Crystal & Space group & Method & Result \\
\hline
V4CoPt5 & Pmmm, #47 & r2SCAN & largest spin moment within a sphere 1.93 μB \\
ZrTi7Co5 & Imm2 & r2SCAN & largest spin moment within a sphere 1.43 μB \\
VRh3Ga2 & P4/mmm, #123 & r2SCAN & largest spin moment within a sphere 1.08 μB \\
Sc6Co5Ru & Immm, #71 & r2SCAN & largest spin moment within a sphere 1.20 μB \\
Cr4RuRh & F-43m, #216 & r2SCAN & largest spin moment within a sphere 0.25 μB; mean spin splitting in the top 1 eV of filled states 0.085 eV; mean spin splitting in the bottom 1 eV of empty states 0.049 eV; largest spin polarisation of a current 10 %; best other order less best altermagnet 0.0 meV per magnetic atom \\
NH4FeMo2O8 & Pnma, #62 & r²SCAN+U & largest spin moment within a sphere 4.03 μB; best other order less best altermagnet -1.0 meV per magnetic atom \\
KLiPaTe3 & Cmcm, #63 & r²SCAN+rVV10 & largest spin moment within a sphere 1.07 μB; best other order less best altermagnet -3.2 meV per magnetic atom \\
Li2CuNiF6 & P2_1/c, #14 & r²SCAN+U & largest spin moment within a sphere 1.74 μB; mean spin splitting in the top 1 eV of filled states 0.013 eV; mean spin splitting in the bottom 1 eV of empty states 0.005 eV; best other order less best altermagnet 0.1 meV per magnetic atom \\
CaMn2F6 & P4_2/mnm, #136 & r²SCAN+U & largest spin moment within a sphere 4.27 μB; best other order less best altermagnet 0.0 meV per magnetic atom \\
Na2SrV3O9 & P2_1/c, #14 & r²SCAN+U & largest spin moment within a sphere 0.68 μB; best other order less best altermagnet -4.2 meV per magnetic atom \\
KLiTcCl6 & P-31c & r²SCAN+rVV10 & largest spin moment within a sphere 2.07 μB \\
Rb3NpS4 & P2/c, #13 & r²SCAN+rVV10 & largest spin moment within a sphere 2.42 μB \\